First-principles data

The (001) surface of LiNbO3 (space group C2/c) (9.8 Å film) was studied in GGA-PBEsol, where its E_vac − E_CBM equals 3.5 eV. Measurements on LiNbO3 (R3c) find an electron affinity of 1.5 eV. Fe2Co3Ag3 (space group P4mm) was studied in GGA-PBE, where its electronic DOS in a window of about ±0.4 eV centered on the Fermi energy equals 0.842 states/eV per atom, its spin polarization near the Fermi level equals -58.26 % and its maximum local spin moment equals 2.828 μB.